Crystal  Symmetry  System  Functional  Remark  Result
CH3C(CH3)CHC(CH3)CH3 adsorbed on Ru(0001)  -  -  rev-vdW-DF2  some starts fell apart, so it may be short-lived  shortest adsorbate-to-substrate C–Ru bond distance 2.17 Å; length of the longest C-C bond within the adsorbed species 1.52 Å
the aqueous equilibrium [Co(SO4)(H2O)5] + SO4²⁻ ⇌ [Co(SO4)2(H2O)4]²⁻ + H2O  -  ligand, in any protonation state: sulfate  ωB97M-V/C-PCM//B3LYP-D4 with no outer waters  the same calculation in ωB97M-V/SMD missed its lab check  base-10 logarithm of the binding constant K at 25 °C 11.7
Mn solute atom at the Σ3 (112) symmetric tilt grain boundary about [1-10] in fcc Cu  -  substituting on the most compressed Cu site, one solute atom per 0.63 nm²  r2SCAN meta-GGA  this method missed its lab check  energy of the segregated solute minus that of the solute on a substitutional site in bulk Cu 0.21 eV
4H-SiC  -  substitutional boron on the carbon site, 4H polytype, quasi-cubic (k) C site, neutral, 1 unpaired electron, 1e20 defects/cm³, 300 K, relaxation-time approximation  PBEsol (partly with r²SCAN force constants) + T-matrix and Boltzmann transport  the same calculation in r2SCAN missed its lab check; leaves out scattering by the defect's spin or reorientation; rough, as its electronic state depends on the k-points; the force constants are rough; sensitive to a small gap between the defect's levels  phonon frequency f_50 at 50% of the accumulated κph 3.7 THz; phonon mean-free-path threshold below which 50% of heat conduction occurs 810 nm
layered h-AlN (constrained flat) with 25% Sc on the cation sublattice and the dopants restricted to every other c-plane  -  stress-free, Al36Sc12N48 cell  r²SCAN+rVV10  -  effective CN of Al 4.6; average first-shell bond length of Al 1.983 Å; effective CN of Sc 4.8; average first-shell bond length of Sc 2.070 Å; effective CN of N 4.6; average first-shell bond length of N 2.002 Å
a-In–Ga–Zn–O with cation ratio In:Ga:Zn = 2:1:2  -  O atom (bonded to 3 In; 3.17 Å from the defect) at an O vacancy (charge 0; the missing O was bonded to 2 In and 2 Zn; nearest metals Zn at 1.8 Å, In at 1.9 Å, Zn at 2.2 Å, In at 2.5 Å and In at 2.9 Å)  HSE06 on r²SCAN geometries  such values missed their lab check; a learned potential made the glass; it may ionize in a larger cell  electric quadrupole coupling constant C_Q of the O-17 nucleus 5.08 MHz
CH3 adsorbate on the Al/Sc-terminated Al3Sc(111) facet  -  -  rev-vdW-DF2  this method missed its lab check  adsorption energy E_ads (negative = bound) -2.17 eV; reaction energy of formation from gaseous CH4 and gaseous H2 0.29 eV
reaction ZrCl* + H* → Zr* + HCl* on Si-terminated ZrSi2(021) (axes c < a < b)  -  -  harmonic transition-state theory on optB88-vdW//rev-vdW-DF2  the same calculation in rev-vdW-DF2 missed its lab check on barriers; probably too high; no saddle, and the path may rise further  log10 of the forward rate constant in s⁻¹ at 200 °C, per site at unit coverages -15.6; log10 of the forward rate constant in s⁻¹ at 300 °C, per site at unit coverages -10.5; log10 of the forward rate constant in s⁻¹ at 400 °C, per site at unit coverages -6.8
amorphous InGaZnO4 of low density (5.53 g/cm³)  -  O atom (neighbours Ga at 1.88 Å (which has 4 O), In at 2.12 Å (5 O), In at 2.18 Å (5 O); 2.89 Å from the defect) at an O vacancy (charge +2; the missing O was bonded to 3 In; nearest metals In at 2.3 Å, In at 2.4 Å, In at 3.0 Å, Ga at 3.5 Å and In at 3.6 Å)  r²SCAN ΔSCF  not checked against measurements; a learned potential made the glass; includes a lasting rearrangement of the glass; without the cell's charged background, about 0.2 eV higher per unit of positive charge  O 1s chemical shift in binding energy, referenced to the average of all O sites in the defect-free film -0.16 eV
bare W(110)  -  reaction Mo(PhEt)2 → C16H19Mo* + H* (by C-H scission; Mo(PhEt)2 = bis(ethylbenzene)molybdenum) at a full inhibitor layer of aniline (bound by aniline → C6H6N* + ½ H2; 2.0 per nm²), less one molecule per cell,, 1.48 nm² cell, gas at 10 Pa  transition-state theory on rev-vdW-DF2//r²SCAN+rVV10  not checked against measurements; a structure isn't fully relaxed; assumes that the H is carried off; with estimated vibrations  log10 of the net rate per site in s⁻¹ at 150 °C, for this reaction in the absence of competing ones 4.2; log10 of the net rate per site in s⁻¹ at 250 °C, for this reaction in the absence of competing ones 4.1; log10 of the net rate per site in s⁻¹ at 350 °C, for this reaction in the absence of competing ones 4.1
N on O's site in amorphous In-Ga-Zn oxide (In:Ga:Zn = 2:1:1)  -  at an O site originally bonded to Ga at 1.79 Å, Zn at 1.93 Å, In at 2.08 Å  HSE06 hybrid DFT  a learned potential made the glass; not checked against measurements, and a related check on crystals missed; the RPA puts such levels lower in energy; one site in one model  transition level (−1/+1) below Ec 0.31 eV
S atom adsorbed on the surface of a freestanding 1T-HfS2 monolayer  -  -  HSE06 hybrid DFT  not checked against measurements  ΔHf for q = 0 with α-S as the reservoir 0.90 eV; formation energy of the neutral defect under Hf-rich conditions 3.56 eV; formation energy of the neutral defect under S-rich conditions 0.90 eV
one F atom replacing one O atom in a-Ga2O3  -  charge -1, as a fluoride ion, with two electrons trapped near it, with F bonded to Ga at 1.98 Å, Ga at 2.02 Å  r2SCAN meta-GGA  a learned potential made the glass  highest harmonic vibrational frequency of the defect atoms (host fixed) 372 cm-1; AIM charge q(F) of that atom -0.80 e
Mg in place of one Si atom 0.5 Å below the Si-terminated tetragonal MoSi2(112) surface  -  -  rev-vdW-DF2  this method missed its lab check on pure metals  E_f(Mg_Si) with respect to solid Mg and Si -0.07 eV; E_seg (vs. equivalent site 4.4 Å deep, negative when this site is preferred) -1.45 eV
orthorhombic GeSe  -  substitutional gallium on the germanium site  DD-RSH-CAM  this method missed its lab check  maximum stable charge state 1 e; q_min (lowest stable charge state) -1 e
amorphous InGaO_x (In/Ga = 3/1)  -  O atom (bonded to 4 In; 2.85 Å from the defect) at an O vacancy (charge +2; the missing O was bonded to 4 In; nearest metals In at 2.3 Å, In at 2.3 Å, In at 2.5 Å, In at 3.0 Å and In at 3.2 Å)  r2SCAN meta-GGA  such values missed their lab check; a learned potential made the glass; includes a lasting rearrangement of the glass; the sign means little, as η is near 1  electric quadrupole coupling constant C_Q of the O-17 nucleus 3.16 MHz; electric field gradient asymmetry parameter 0.91
B2 RuAl  Pm-3m  Mn on Ru's site  GGA-PBEsol  not checked against measurements  formation energy relative to the unstrained crystal at -1.5% hydrostatic volume strain 3 meV; formation energy relative to the unstrained crystal at +1.5% hydrostatic volume strain -8 meV; formation energy shift under -2% in-plane biaxial strain on (001) -14 meV; formation energy shift under +2% in-plane biaxial strain on (001) -24 meV; ΔE^f (σ ∥ [100], ε = -1%) 0 meV; ΔE^f (σ ∥ [100], ε = +1%) -3 meV
amorphous TiO2 with 4.1 OH per nm², carrying the product of O-H* + MoF6 → O-MoF5* + HF (with that O pulled off the surface in the product's settled form)  -  H2 adsorbed, 1.46 nm² cell  r²SCAN+rVV10  one patch of a glass that a learned potential made; the precursor's own reaction is doubtful; the reference surface relaxed to a lower form  shortest H–Mo distance between the molecule and the surface (H in the molecule, Mo in the surface) 3.66 Å; q_Bader of the adsorbed molecule 0.01 e
atomic O adsorbed on Al-terminated Al3Ti(110)  -  -  r²SCAN+rVV10//rev-vdW-DF2  the same calculation in rev-vdW-DF2 missed its lab check  reaction energy of formation from gaseous H2O and gaseous H2 -1.88 eV
amorphous In-Ga-Sn oxide (In:Ga:Sn = 4:1:1)  -  -  r2SCAN meta-GGA  a learned potential made the glass; not checked against measurements  average conduction-band electron effective mass 0.206 mₑ; high-frequency dielectric constant 4.34; density 6.61 g/cm³
cubic CdTe (cadmium telluride)  F-43m  glide on (111) with slip vector 1/6[11-2], in the glide set, beside an intrinsic fault, as in twinning  r2SCAN meta-GGA  not checked against measurements  γus (normal relaxation only, referenced to perfect crystal) 507 mJ/m²; normalized displacement at the GSFE curve maximum, with atoms relaxed only normal to the fault plane 0.5; theoretical shear strength from the maximum slope of the γ-surface slip path, with relaxation only perpendicular to the slip plane 6.28 GPa; generalized stacking fault energy (GSFE) at the end of the slip path, referenced to the perfect crystal, relaxed only normal to the fault plane 11.2 mJ/m²
Ni(CH2CHCH2)2 adsorbate on the Al/Ni-terminated NiAl(110) facet  -  -  rev-vdW-DF2  this method missed its lab check  adsorption energy E_ads (negative = bound) -0.97 eV; formation energy (reference species: Ni(s), CH4(g), H2(g)) 6.35 eV
N2H4* → NH2NH* + H* on ethylbenzene-precovered Mo(110) (1.1 molecules/nm²)  -  1.75 nm² cell, PhEt: ethylbenzene  harmonic transition-state theory on RPBE//rev-vdW-DF2  -  base-10 logarithm of the forward reaction rate constant in s⁻¹ at 200 °C 8.1; base-10 logarithm of the forward reaction rate constant in s⁻¹ at 300 °C 8.9; base-10 logarithm of the forward reaction rate constant in s⁻¹ at 400 °C 9.5; log₁₀(k_−1/s⁻¹), reverse step, per site with θ = 1 for each reacting adsorbate, T = 300 °C -2.1
hydroxylated α-cristobalite SiO2(101) surface with a single-silanol density of 4.9 OH/nm²  -  etch step (*CH2)(*O)2SiF + H2O(g) → (*O)2SiF(OH) + *CH3 (H2O breaking the Si-C back bond; CH2 in place of one of the site's O neighbours), 1.63 nm² cell  ωB97M-V//r²SCAN+rVV10  not checked against measurements  initial-state adsorption energy E_ads (negative values indicate binding) -0.54 eV; energy change from the separated reactants to the product -0.07 eV
the reaction Ir(acac)3* → Ir(acac)2* + acac* on Ir(211)  -  acac: acetylacetonate  optB88-vdW//rev-vdW-DF2  the same calculation in rev-vdW-DF2 missed its lab check; DFT didn't follow the whole path  activation barrier relative to the adsorbed reactant 1.21 eV; transition-state energy referenced to the vapour-phase reactant -2.12 eV
oxygen vacancy in a stack of (001)-oriented monoclinic HfO2 between two TaC(001) electrodes  -  4.6 Å from the electrode's outer plane at interface 1, in the monoclinic HfO2, at a site bonded to 3 Hf, 7.5×10¹³ per cm²  HSE06 hybrid DFT  one site in one model  defect charge state with EF aligned to the electrode Fermi level 0.00 e; electron transfer to the electrode from the defect (QTAIM/Bader), number of electrons -0.01; shortest distance across the vacancy, Hf-Hf 3.37 Å
C vacancy close to the SiO2/4H-SiC interface, SiO2 covering both polar faces of the 4H-SiC  -  1.3 Å into the 4H-SiC from interface 1, the Si face, (0001), of 4H-SiC against SiO2, at a site bonded to 4 Si  HISS  one site in one model; a metastable level in HSE06; includes a wider rearrangement of the stack; the same calculation in HSE06 missed its lab check  (0/-1) charge transition level above the VBM of 4H-SiC 3.43 eV
SiN(CH3)2* + H* → HN(CH3)2* + Si* on the Si-terminated IrSi(011) surface (b < a < c)  -  -  rev-vdW-DF2  -  N-Si separation at the saddle point for the dissociating bond 3.47 Å; transition-state N–H distance for the bond being formed 1.60 Å; magnitude of the imaginary frequency at the transition state in the rigid-slab approximation 743 cm-1; q_ads(TS), net Bader charge 0.20 e; zero-point energy correction to the forward activation energy -0.07 eV
gaseous Ir(OMe)  -  name: methoxoiridium  ωB97M-V//ωB97X-D3(BJ)  not checked against measurements; a ground state's spin is unsure; not a one-electron transition, so may not be a spectrum's first strong band  anion vertical detachment energy 1.38 eV
freestanding Hf0.5Zr0.5O2 membrane with (111) faces and 5 cation layers, derived from the polar oIII polymorph (Pca2_1)  -  polar axis c, Hf and Zr in alternate planes, with 1 × (OH⁻ added on the positive face and H⁺ added on the negative face) per 45 Å² cell  r²SCAN+rVV10  not checked against measurements  average net cation charge from Bader analysis in cation layer 1, counted from the face with positive bound charge 2.65 e; average net cation charge from Bader analysis in cation layer 2, counted from the face with positive bound charge 2.67 e; average net cation charge from Bader analysis in cation layer 3, counted from the face with positive bound charge 2.67 e; average net cation charge from Bader analysis in cation layer 4, counted from the face with positive bound charge 2.68 e; average net cation charge from Bader analysis in cation layer 5, counted from the face with positive bound charge 2.65 e
reaction Me-amd* + HI* → HMe-amd* + I* on Rh(111)  -  HMe-amd: N,N'-dimethylacetamidine, Me-amd: N,N'-dimethylacetamidinate  harmonic transition-state theory on rev-vdW-DF2  this method missed its lab check on barriers  log10 of the forward rate constant in s⁻¹ at 200 °C, per site at unit coverages 9.8; log10 of the forward rate constant in s⁻¹ at 300 °C, per site at unit coverages 10.1; log10 of the forward rate constant in s⁻¹ at 400 °C, per site at unit coverages 10.3; log₁₀(k_−1/s⁻¹), reverse step, per site with θ = 1 for each reacting adsorbate, T = 300 °C -3.1
slab model of the tetragonal HfO2 (001) surface (P42/nmc, free-standing, 6 cation layers)  -  indexed on a 3.6 × 3.6 × 5.2 Å cell, with 2 × (O replaced by 2 F) on each face per 25 Å² cell  r²SCAN+rVV10  not checked against measurements; it may have no barrier to the lower form; only metastable  mean bond length of F bound to 3 cations (inside the film) 2.22 Å; mean Bader charge of F bound to 3 cations (inside the film) -0.79 e